{"compound": "ZnNi4O5", "space_group": "R-3m", "method": "r²SCAN+U", "maximum magnetic moment on an individual atom [μB]": 1.66, "μ0M [T]": 0.00, "energy of the lowest non-ferromagnetic order relative to the ferromagnetic state [meV per magnetic atom]": -81}